Task: estimate the PET-OMat-S (machine-learned potential) result for Sr2InPS6 in Pmm2.
Answer: formation energy -0.93 eV/atom

Q: What does mBJ give for 15R-zinc sulfide in No. 160 (+2.25% shear strain between [11-20] and [1-100])?
A: The computed band gap is 3.78 eV.
When unstrained ZnS (phase not stated) is measured, the band gap is 3.54 eV (300 K, direct).